First-principles data

With SevenNet-0 (machine-learned potential), we obtain for Y4HfTiIr2Si4 [I-42m] a bulk modulus of 108 GPa. With LAK, we obtain for Cu2Al3 [P-3m1] a density of states within about 0.4 eV of the Fermi energy of 0.222 states/eV per atom.